Computed values

formula, case, functional, remark, result
the reaction cyclo[CH(SiH3)CHCHCHCH]* → (Cp)* + SiH3* on Si-terminated ZrSi2(021) (axes c < a < b), -, optB88-vdW//rev-vdW-DF2, the same calculation in rev-vdW-DF2 missed its lab check, reaction barrier measured from the adsorbed reactant 0.95 eV; apparent activation energy relative to the gas-phase reactant -0.39 eV
α-cristobalite SiO2(101) with 4.9 single silanols per nm², "band of the O-H stretch of weakly hydrogen-bonded OH bonded to Si (3 modes per cell) at the reacting site before the step O-HfBr3* + H2O → O-HfBr2(OH)* + HBr (earlier: HfBr4 binds at O-H and loses Br as HBr), 1.6 nm² cell", r2SCAN+rVV10, such values missed their lab check in r2SCAN+rVV10, intensity-weighted average harmonic wavenumber 3763 cm^-1; harmonic wavenumber after deuteration (H → D) 2741 cm^-1
beta-Ga2O3, "Ca_Ga–Al_Ga pair, charge 0, spin 1/2, on the Ga site with 6 O at a mean 2.00 Å and the Ga site with 6 O at a mean 2.00 Å, about C1 symmetry, nucleus: Ga with 4 O at 1.81 to 1.92 Å, 1.92 Å from the atom with the most spin", PBEsol on HSE06 geometries, -, ⁶⁹Ga quadrupole coupling constant 31.0 MHz; Voronoi spin population of the atom -0.003 electrons
bare GaAs(111)B-(2×2), "reaction P2(g) → P2* (adsorption of a growth species), 1.66 nm² supercell", HSE06-D3(BJ)//r2SCAN+rVV10, not checked against measurements; a bond of the slab itself opens, adsorption energy E_ads (negative if bound) -1.34 eV
HfOF2 (amorphous), "ligand transfer F* + HCl → Cl* + HF, which hands Cl to a top Hf atom (originally bonded to 6 F), 1.39 nm² supercell", rev-vdW-DF2//r2SCAN+rVV10, r2SCAN+rVV10 missed its lab check on barriers; one site of one small amorphous model; the barrier may be largely the molecule's release from another site, "E(TS) − E(adsorbed state) 0.64 eV; transition state energy with respect to the separated reactants 0.16 eV; backward barrier from the adsorbed product state 0.12 eV; overall barrier height with desorption, max(Ej − Ei) for state j after state i 0.75 eV"
a shorted capacitor of polar (Pca21) HfO2 (111) between Ru(0001) electrodes, "6 cation planes thick, hcp Ru strained to fit the film, abrupt single-domain model, polarization counted from cubic fluorite, with 1/2 N added for each outermost cation at its top interface, polarized toward the top interface, at the interface that the polarization points toward", r2SCAN+rVV10, not checked against measurements, maximum protrusion of film oxygen beyond the film's outermost cations 0.93 Å
antipolar Pbca ZrO2 co-doped with 6.25% Y on the cation sublattice and 3.12% Cl on the anion sublattice, "stress-free, Zr30Y2O62Cl2 SQS supercell, one configuration", DFT (PBEsol), not checked against measurements, shortest lattice parameter of the pseudocubic cell 5.072 Å; intermediate pseudocubic lattice parameter 5.113 Å; longest pseudocubic lattice constant 5.290 Å
an intermediate of the gas-phase ligand exchange Nb((CH3)3CN)(N(CH3)2)3 + SiH2I2 → Nb((CH3)3CN)(N(CH3)2)2I + SiH2IN(CH3)2, "singlet, with both the old and the new bonds", PW6B95-D3(BJ)//ωB97X-D3(BJ), not checked against measurements, "H_rel (298 K, separated reactants as zero) -55.3 kJ mol⁻¹"